Simulation summary

SOGGA predicts that Rh2RuTa [Cmcm] has a formation energy from the elements of -0.45 eV atom⁻¹. HISS+SOC predicts that the (110) facet of Zn2CuTa [P4mm] (7.9 Å thick layer) has a N(E) within ~0.2 eV of EF of 0.339 states/eV per atom. HISS gives the (100) facet of Nb2Ta2Ti [C2/m] (20.0 Å thick layer) a workfunction of 3.78 eV. r2SCAN meta-GGA gives the (010) facet of AlMnSi [Pnma] (4.5 Å thick layer) (remark: doubtful) a workfunction of 4.34 eV. WC gives Ga7CuBa2 [P4mm] (remark: doubtful) a N(E) within ~0.4 eV of EF of 0.349 states/eV per atom. r2SCAN meta-GGA predicts that InRuZr [Cmcm] has an atomic volume of 19.1 A^3/atom. HSE06 hybrid DFT predicts that the (100) surface of Ti8In [I4/mmm] (8.9 Å film) has a calculated electronic band gap of 0.00 eV. HSE06 hybrid DFT gives Pb_{V} in ilmenite-type VCuO3 [R-3] (1 in every 8 substituted) a total magnetization of the cell of 1 μ_B. r2SCAN meta-GGA gives the (100) facet of IrMnSrP2 [I-4m2] (5.9 Å thick layer) (remark: doubtful: it includes the strain energy of another functional's geometry) a surface energy of 1.10 J/m2. HSE06 hybrid DFT gives the (11-20) facet of CrTiC [R3m] (7.4 Å thick layer) a calculated electronic band gap of 0.00 eV. HSE03 predicts that the (0001) facet of Sc3YMg3 [P6_3/m] (13.1 Å thick layer) has a N(E) within ~0.2 eV of EF of 1.390 states/eV per atom. HSE06+D3(BJ) gives Sb_{Se} (site 3 of 5) in ordered HfPtSe2.5Te1.5 [Pm] (1 in every 10 substituted) a N(E) within ~0.4 eV of EF of 0.168 states/eV per atom. SCAN+rVV10 predicts that the (110) facet of SnSTe [Imma] (11.1 Å thick layer) (remark: doubtful: it includes the strain energy of another functional's geometry) has a surface energy of 0.34 J/m2. DFT-LDA predicts that Y substituting for Sr in SrAuIn2Ge [I4mm] (1 in 5) has a N(E) within ~0.4 eV of EF of 0.319 states/eV per atom. HSE06 hybrid DFT gives Au_{Cd} (site 1 of 7) in ordered Cd0.875Hg0.125Se0.875Te0.125 [P3m1] (1 in every 21 substituted) (remark: doubtful: it includes the strain energy of another functional's geometry) a substitutional energy of 2.54 eV. HSE06 hybrid DFT predicts that the (110) facet of AuPt2Hf [P4/mmm] (4.9 Å thick layer) (remark: doubtful) has a workfunction of 4.55 eV.